First-principles data

SevenNet-0 (machine-learned potential) gives NaRb2NF6 (Fm-3m) (remark: without LO-TO splitting) a top zone-centre optical mode of 552 1/cm.